{"formula": "clean Ni(111) surface", "case": "surface Ni atom (bonded to 2 H and 9 Ni; 0.1 Å above the adsorbate-free surface's top heavy atom) beside the adsorbed product of the step H2 → H* + H* (H2 dissociates at a bond to H), 1.20 nm⁻² coverage", "xc": "RPBE ΔSCF on r2SCAN+rVV10 geometries", "remark": "its calibration, in a metal, may not carry over; the product may have lower forms; about the mean of a spin-split line", "core-level Ni 2p3/2 binding energy (from the Fermi level, calibrated to one measured line) [eV]": 852.04}